DFT results

When Sc$_{2}$S$_{2}$Se in Immm (uniaxial strain ∥ [001]: +2%) is calculated with r²SCAN, the longest distance from Sc to its first shell of neighbours is 2.714 Å and the mean transverse strain is -0.342 %. We ran HSE on wolframite-type ScTaO$_{4}$ in P2/c (-0.75% (010) biaxial strain) and found that its longest distance from Sc to its first shell of neighbours is 2.174 Å and its strain normal to the (010) plane is 0.750 %. When ScGaN$_{2}$ in Cm (uniaxial strain ∥ [010]: -2%) is calculated with HSE, the longest distance from Sc to its first shell of neighbours is 2.179 Å and the mean transverse strain is 0.757 %. We ran r²SCAN on Sc$_{4}$As$_{3}$S in Cmmm (+2% (001) biaxial strain) and found that its longest distance from Sc to its first shell of neighbours is 2.769 Å and its strain normal to the (001) plane is -1.136 %. We ran r²SCAN on Sc3GaN4 in Pmmm (+1.6% biaxial strain in the (010) plane) and found that its longest distance from Sc to its first shell of neighbours is 2.282 Å and its strain normal to the (010) plane is -1.062 %. When YScC in P2/m (uniaxial strain ∥ [010]: +0.8%) is calculated with r²SCAN, the longest distance from Sc to its first shell of neighbours is 2.327 Å and the mean transverse strain is -0.186 %. We ran r²SCAN on thortveitite-type Sc$_{2}$Ge$_{2}$O$_{7}$ (+1.5% (100) biaxial strain) and found that its longest distance from Sc to its first shell of neighbours is 2.187 Å and its strain normal to the (100) plane is -1.488 %. When CrB-type ScSi (at p = 2.5 GPa) is calculated with r²SCAN, the longest distance from Sc to its first shell of neighbours is 2.932 Å and the change in volume is -2.209 %. We ran r²SCAN on perovskite LaScO$_{3}$ (+0.8% (001) biaxial strain) and found that its longest distance from Sc to its first shell of neighbours is 2.122 Å and its strain normal to the (001) plane is -0.650 %. When ScAlN$_{2}$ in C2/m (uniaxial strain ∥ [100]: +2%) is calculated with r²SCAN, the longest distance from Sc to its first shell of neighbours is 2.258 Å and the mean transverse strain is -0.297 %.